Within ωB97M-V/SMD//B3LYP-D4 with no outer waters, the aqueous conversion of [WO2(C7H4O3)(OH)(H2O)]⁻ (distorted octahedral, singlet, ligand bound by 1 carboxyl O and 1 phenolic O) to [WO2(C7H4O3)(OH)]⁻ (trigonal bipyramidal, singlet, ligand bound by 1 carboxyl O and 1 phenolic O) (balanced by liquid water; ligand, in any protonation state: salicylate) (remark: not checked against measurements) is found to have a change in standard Gibbs free energy at 25 °C of 1.8 kJ mol⁻¹.

Within r²SCAN+rVV10, a gain peak (mostly the O-H stretch of weakly hydrogen-bonded OH bonded to Si) in the infrared difference spectrum (after less before, reacting groups only, field normal to the surface, 20 cm-1 line width) of the step O-H* + Ru(EtCp)(dmpd) → O-Ru(dmpd)* + EtCpH (dmpd = 2,4-dimethylpentadienyl) on α-cristobalite SiO2(101) with 4.9 single silanols per nm² (1.6 nm² cell) (remark: such values missed their lab check in r2SCAN+rVV10; the product may have lower forms) is found to have a ν̃_harm of 3414 1/cm.

polar Pca2₁ ZrO2 containing Ca on 6.25% of cation sites together with compensating O-site vacancies on 3.12% of O sites (epitaxially strained to the (001) plane of the polar phase at 0% biaxial strain, in its own lowest-energy orientation, single Zr30Ca2O62 SQS) was studied in r²SCAN+rVV10 (remark: not checked against measurements; the best-oriented polar phase is strongly distorted), where its pseudocubic lattice parameter, shortest axis equals 5.091 Å, its median of the three pseudocubic lattice parameters equals 5.136 Å and its longest pseudocubic lattice constant equals 5.221 Å.

Pd in Fm-3m (tensile loading in the [111] direction, uniaxial stress state) was studied in r2SCAN meta-GGA (remark: a lower, probably false magnetic state was set aside; past the first instability in r2SCAN), where its energy relative to the unstrained structure at 22.5% tensile strain equals 280.3 meV per atom, its energy relative to the unstrained structure at 25% tensile strain equals 328.9 meV per atom, its energy relative to the unstrained structure at 27.5% tensile strain equals 377.9 meV per atom, its energy relative to the unstrained structure at 30% tensile strain equals 426.9 meV per atom, its energy relative to the unstrained structure at 32.5% tensile strain equals 475.3 meV per atom and its energy relative to the unstrained structure at 35% tensile strain equals 523.0 meV per atom.

Mo on In's site next to interstitial O in bixbyite In2O3 in Ia-3 (in its lowest form at each charge) was studied in HSE06 hybrid DFT (remark: not checked against measurements), where its ΔEf (q = +1, EF = E_VBM) at a hydrostatic volume change ΔV/V0 = -1.5% equals 29 meV, its ΔEf (q = +1, EF = E_VBM) at a hydrostatic volume change ΔV/V0 = +1.5% equals -38 meV, its change in defect formation energy at -2% biaxial strain in the (001) plane, most favorable orientation, charge state +1, Fermi level at the VBM equals 58 meV, its change in defect formation energy at +2% biaxial strain in the (001) plane, most favorable orientation, charge state +1, Fermi level at the VBM equals -78 meV, its formation energy at -1% strain under [110] uniaxial stress relative to the unstrained crystal, charge state +1, energetically most favourable orientation, Fermi level at the valence band maximum equals -45 meV and its formation energy at +1% strain under [110] uniaxial stress relative to the unstrained crystal, charge state +1, energetically most favourable orientation, Fermi level at the valence band maximum equals -54 meV.

A Zn atom (bonded to 5 O; 2.56 Å from the defect) at interstitial H (charge -1; as a hydroxyl; nearest metals Ga at 2.5 Å, Zn at 2.5 Å, Zn at 2.6 Å, Ga at 2.7 Å and In at 2.9 Å) in a-InGaZnO (In:Ga:Zn = 1:3:2) was studied in HSE06 on r²SCAN geometries (remark: such values missed their lab check; a learned potential made the glass; metals trap two of the electrons, and in HSE06 such forms are almost never as stable as charge +1; includes a lasting rearrangement of the glass), where its C_Q(⁶⁷Zn) equals -16.8 MHz.

GaAlAs2 (P-4m2) doped with zinc to 6.8×10²⁰ cm⁻³ (6.25% of the aluminum sites) (ordered alloy supercell, periodic charge-neutral doping, pristine r2SCAN lattice constants, SOC not included) was studied in TASK on r²SCAN geometries (remark: not checked against measurements), where its Fermi level position below the valence band maximum equals 0.183 eV and its Fermi level position below the conduction band minimum equals 2.118 eV.

Within HSE06-D3(BJ)//r²SCAN+rVV10 with a ωB97M-V cluster correction, the reaction GeH3Cl(g) → GeH3* + Cl* (dissociative adsorption) at two bonded surface atoms (bare Ge and bare Ge) on otherwise H-terminated Ge(110) (in-plane supercell area 1.36 nm²) (remark: r2SCAN+rVV10 missed its lab check on barriers) is found to have a transition-state energy relative to the adsorbed state of 0.49 eV, a relative energy of the transition state (zero = separated reactants) of -0.08 eV, a ΔE‡_rev of 2.04 eV and an effective energy barrier (largest climb from any state to any later state on the path) of 0.49 eV.

Within rev-vdW-DF2//r²SCAN+rVV10, the etch step (*Si)SiCl3 → *SiCl + SiCl2(g) (SiCl2 leaving; once the site has reacted with 2 Cl2) on Si0.5Ge0.5(100)-(2×1), with one Cl on each dimer atom (at the Si that starts bonded to Cl at 2.05, Cl at 2.05, Cl at 2.06 and Si at 2.46 Å, whose 2.06 Å bond breaks, whose 2.46 Å bond breaks, 1.22 nm² cell) (remark: not checked against measurements; includes the strain of a crowded layer; may include the relief of strain in an etched pit; one random arrangement of the alloy) is found to have a reaction energy to the pre-desorption adsorbed state of 0.54 eV.

The recoil ejection of H from the surface of initially clean asymmetric-dimer Si(100)-p(2×2) with H added to a coverage of 8.5 × 10¹⁴ atoms/cm² (outermost H atom with 1 H-Si bond to the surface, recoil along the outward surface normal, 1.18 nm² cell, 0 K) was studied in r2SCAN meta-GGA, where its hydrogen–silicon bond length to the surface before the kick equals 1.49 Å and its Bader charge on the kicked H atom before the kick equals -0.61 e.

Within HISS + transition-state theory with a kT/h prefactor, an N vacancy in the near-interface region of SiO2 on polar-face Al0.25Ga0.75N (0.7 Å into the Al0.25Ga0.75N from interface 2, the N face, (000-1), of Al0.25Ga0.75N against SiO2, total charge +2, reaction: H in the N vacancy → the vacancy + H on a nearby anion) (remark: one path at one site in one model; may include a change elsewhere in the stack; not checked against measurements) is found to have a lg(kf/s⁻¹), ZPE-corrected, at 125 °C of -7.7 and a lg(kf/s⁻¹), ZPE-corrected, at 400 °C of 1.0.

the gas-phase ligand exchange Rh(acac)(cod) + AlCl3 → Rh(cod)Cl + Al(acac)Cl2 (acac: acetylacetonate, cod: 1,5-cyclooctadiene) was studied in ωB97M-V//ωB97X-D3(BJ), where its κ_Eck at 100 °C for the highest-lying TS equals 1, its κ_Eck at 200 °C for the highest-lying TS equals 1, its κ_Eck at 300 °C for the highest-lying TS equals 1 and its κ_Eck at 400 °C for the highest-lying TS equals 1.

Within r2SCAN meta-GGA, Ti diffusing by the vacancy mechanism in Ni3Si in Pm-3m (substitutional on the Ni site, paired with V_Ni) is found to have a titanium Bader net charge in the minimum-energy state of 1.42 e, a magnetic moment of Ti in the lowest-energy state of 0 μB, a ΔV_rel (ground state) of 2.9 Å^3, a shortest Ti-Ni distance in the lowest-energy state of 2.37 Å and a shortest Ti-Si distance in the lowest-energy state of 2.56 Å.

Within a mean-field microkinetic model on RPBE//rev-vdW-DF2 (worse than guessing on published processes), MoF6/SiH3CH3 thermal ALD of Mo3Si (MoF6 dosed first) on Si-terminated Mo3Si(110) (doses: 10 Pa for 2 s then 100 Pa for 10 s, with 5 s purges) (remark: this model missed its lab check; saturation is unsure, as dense layers rebuild the surface; no growth of Mo3Si, with solid C favoured; that may be false, as this functional puts deposition too far uphill) is found to have a net Mo loading per cycle at T = 200 °C of 0.00 atoms/nm² and a net Si loading per cycle at T = 200 °C of 0.00 atoms/nm².

(La, Li) co-doped rutile TiO2 (2 Ti-site La and 2 interstitial Li in 8 f.u.) (most stable configuration found, cell and ions fully relaxed, P1 symmetry, ideal rutile axes (a ≤ b)) was studied in PBEsol on r²SCAN+rVV10 geometries (remark: not checked against measurements; the rutile cell is partly reconstructed), where its average oxygen Born charge along a equals -2.44 e, its mean Born charge of oxygen in the b direction equals -2.36 e, its mean cc component of the Born effective charge tensor of O equals -2.55 e, its average lithium Born charge along a equals 1.07 e, its mean Born charge of lithium in the b direction equals 1.07 e and its mean cc component of the Born effective charge tensor of Li equals 1.14 e.

Ge diffusing by the vacancy mechanism in W in Pm-3n (substitutional on the W site, paired with V_W) was studied in PBEsol on r²SCAN geometries (remark: the same calculation in r2SCAN missed its lab check on differences between solutes), where its activation energy of diffusion with equilibrium vacancies equals 6.09 eV and its activation energy of diffusion at a fixed vacancy concentration equals 2.34 eV.

Within HSE06 on r²SCAN geometries, an H atom (neighbours Ga at 1.54 Å (which has 3 O); nearest O at 2.73 and 2.85 Å) at interstitial H (charge -1; as H on metal; nearest metals Ga at 1.5 Å, Ga at 2.6 Å, Ga at 2.8 Å, Ga at 3.4 Å and Zn at 3.4 Å) in a-InGaZnO (In:Ga:Zn = 1:2:1) (remark: such values missed their lab check, which had only other elements; a learned potential made the glass; usually not the lowest form at this charge; includes a lasting rearrangement of the glass) is found to have a ²H QCC (C_Q) of 0.083 MHz and a quadrupolar asymmetry parameter ηQ of 0.03.

Interstitial Al in rutile GeO2 in P42/mnm (charge +3, no free-carrier scattering, 1e20 defects/cm³, averaged over directions) was studied in r²SCAN + T-matrix and Boltzmann transport (remark: this method missed its lab check on dopants that give free carriers; the defect's scattering is probably a little low), where its lattice thermal conductivity at 300 K with a boundary scattering length of 20 nm equals 11.0 W m⁻¹ K⁻¹, its lattice thermal conductivity at 300 K with a boundary scattering length of 100 nm equals 16.8 W m⁻¹ K⁻¹ and its lattice thermal conductivity at 300 K with a boundary scattering length of 1000 nm equals 24.1 W m⁻¹ K⁻¹.

Within LC-ωPBE-D3(BJ)/SMD//B3LYP-D4, the breaking of the Ga-O bond in a cluster model of Ga2O3, Ga(OH)F(H2O)-OGa(OH)2(H2O), on reaction with HF2⁻ in the aqueous phase (3 additional explicit waters, etchant concentration 1 mol/L, via initial coordination of the entering group to the metal) (remark: this method missed its lab check; includes the metal's uptake of water; the metal may hold too few waters; forms with a further bridge, which can be much lower, were left out) is found to have a G_rel of the product complex (25 °C, reference: infinitely separated reactants) of -29.2 kJ mol⁻¹.

The band of the antisymmetric deformation of CH3 bonded to Si (6 modes per cell) at the reacting site before the step O-SiMe3* + TiCl4 → O-TiCl3* + SiMe3Cl (earlier: SiMe3(NMe2) binds at O-H and loses NMe2 as HNMe2) on hydroxyl-terminated α-Al2O3(0001) (15.3 μ-OH/nm²) (1.4 nm² per periodic cell) was studied in GGA-PBEsol (remark: such values missed their lab check in r2SCAN+rVV10), where its mean harmonic wavenumber weighted by IR intensity equals 1418 1/cm.

the Mo(110)/wz-Al0.67Sc0.33N(0001)/Mo(110) heterostructure under short-circuit conditions (8 cation planes thick, ordered alloy with zigzag chains of the rarer cation, bcc Mo strained to fit the film, single domain, with Si in place of all the outermost cations at its top interface, at the bottom electrode) was studied in RPBE on r²SCAN+rVV10 geometries (remark: the same calculation in r2SCAN+rVV10 missed its lab check; an interface reacted; includes any change in the interface's bonding), where its change in electron Schottky barrier height on polarization reversal (P away from minus toward the electrode) equals -0.30 eV.

Within HSE06 hybrid DFT, the complex formed by substitutional W on the Hf site and substitutional Lu on the Hf site in monoclinic HfO2 in P21/c (charge 0, spin 1/2, about C1 symmetry, nucleus: Hf with 7 O at 2.04 to 2.32 Å, 3.41 Å from the atom with the most spin) (remark: hardly checked against measurements for such a metal; the isotropic part lacks core polarization) is found to have an isotropic component of the ¹⁷⁷Hf hyperfine tensor of 7.05 MHz and a ¹⁷⁷Hf dipolar HFC A_dip (A∥ = A_iso + 2A_dip) of 0.76 MHz.

A Zn atom (bonded to 4 O; 3.96 Å from the defect) at an O vacancy holding two H (charge +2; as one H on metal and a hydroxyl; the missing O was bonded to 3 Ga; nearest metals Ga at 1.6 Å, Ga at 2.6 Å, Ga at 3.0 Å, Ga at 3.3 Å and Ga at 3.3 Å) in amorphous gallium-zinc oxide (5:1 Ga:Zn) was studied in r2SCAN meta-GGA (remark: such values missed their lab check; a learned potential made the glass), where its C_Q(⁶⁷Zn) equals 37.4 MHz and its quadrupolar asymmetry parameter ηQ equals 0.71.

Within binary-encounter-Bethe (BEB) theory on G0W0 levels//ωB97X-D3(BJ), gaseous SeMe(NHtBu) (name: (tert-butylamido)(methyl)selenium) (remark: not checked against measurements) is found to have a total ionisation cross section σ_ion for 70 eV electrons of 22.3 Å², a total ionisation cross section σ_ion for 100 eV electrons of 21.4 Å², a total ionisation cross section σ_ion for 200 eV electrons of 16.6 Å², a total ionisation cross section σ_ion for 500 eV electrons of 9.55 Å² and a total ionisation cross section σ_ion for 1000 eV electrons of 5.74 Å².

Within r2SCAN meta-GGA, diffusion of interstitial Ru in Ni2Si in Pnma (cell setting with b < a < c) is found to have a net Bader charge of the Ru atom in the transition state of -0.87 e, a m_Ru at the TS of 0 μB, a relaxation volume at the saddle point of 24.7 Å^3, a d_min(Ru-Si) at the TS of 2.17 Å and a d_min(Ru-Ni) at the TS of 2.24 Å.

the gas-phase protolysis CrO2Cl2 + H2O2 → CrO2(OOH)Cl + HCl was studied in transition-state theory with Eckart tunneling on r²SCAN-D4//ωB97X-D3(BJ) (remark: the same calculation in ωB97M-V missed its lab check on rates), where its log10 of the high-pressure-limit rate constant (cm³ molecule⁻¹ s⁻¹) at 100 °C equals -22.0, its log10 of the high-pressure-limit rate constant (cm³ molecule⁻¹ s⁻¹) at 200 °C equals -20.5, its log10 of the high-pressure-limit rate constant (cm³ molecule⁻¹ s⁻¹) at 300 °C equals -19.4 and its log10 of the high-pressure-limit rate constant (cm³ molecule⁻¹ s⁻¹) at 400 °C equals -18.7.

Within HSE06 hybrid DFT, the complex formed by substitutional Fe on the Ga site and substitutional C on the O site in β-Ga2O3 in C2/m (ground-state structure at each charge state q) (remark: the pair may not be bound; not checked against measurements) is found to have a (0/-) acceptor level above the valence band of 3.43 eV, a pressure coefficient of the (0/-1) transition level relative to the valence band maximum of 1 meV/GPa and a ∂(E_CBM − ε(0/-1))/∂P of 45 meV/GPa.

Ru in the Σ19 (331)[1-10] symmetrical tilt grain boundary of fcc Cu (substituted for Cu, areal solute concentration 0.9 atoms/nm²) was studied in PBEsol + Landauer transport (remark: the same calculation in r2SCAN missed its lab check on pure metals' clean boundaries; may not be converged), where its solute-induced increase in specific grain boundary resistance equals 0.128 fΩ m², its resistance–area product (RA) equals 0.380 fΩ m², its average reflection probability R equals 30.5 % and its Landauer G/A equals 0.8036 ×10¹⁵ S/m².

Within r2SCAN meta-GGA, Zn2SnO4 (P4122) with Zr on 6.25% of the Sn sites (7.7×10²⁰ cm⁻³) (periodic array of neutral dopants, at the undoped r2SCAN lattice, no spin-orbit coupling) (remark: not checked against measurements) is found to have a relative conduction band velocity at EF assuming one electron per dopant (doped over undoped, with the dopant-array band-folding correction) of 0.99, an unfolded conduction-band spectral weight at the Fermi level expected for one electron per dopant of 97 %, a relative Zr weight in conduction-band states at the one-electron-per-dopant filling level of 0.2 % and a percentage contribution of the replaced atom to the undoped conduction band, at the level it would fill to if each dopant gave one electron of 1.3 %.

Within DD-PBE0, F on O's site in amorphous In-Ga-Zn oxide (In:Ga:Zn = 3:1:2) (at an O site originally bonded to In at 2.08 Å, In at 2.16 Å, In at 2.20 Å, In at 2.28 Å, Fermi level at the conduction band minimum, against ½F2 and ½O2) (remark: a learned potential made the glass; not checked against measurements; one site in one model) is found to have a charged-state formation energy (q = +1) of -0.41 eV.

the initial complex formed between Mo(NH2)2Cl2 and NH3 in the gas phase before protolytic cleavage to Mo(NH2)3Cl and HCl (in the S = 1 spin state) was studied in ωB97X-D3(BJ), where its entropy relative to the separated reactants at 298 K and 1 bar equals -156.8 J/(mol K), its net Hirshfeld charge on the first reactant moiety equals -0.29 e and its sum of atomic spin populations over the first reactant equals 1.98.

Within r²SCAN+rVV10//rev-vdW-DF2, the reaction Al(hfac)(CH3)2* → Al(CH3)2* + hfac* on Al/Cu-terminated θ-CuAl2(101) (hfac: hexafluoroacetylacetonate) (remark: this method puts whole depositions too far uphill; the surface itself rearranges) is found to have a reaction energy for separately adsorbed reactants and products of 0.68 eV.